First-principles data

According to DFT (r2SCAN), a neutral Li interstitial in Zr3GeO8 (I-42m) (24-atom cell) has a largest atomic shift in the host crystal of 0.129 Å.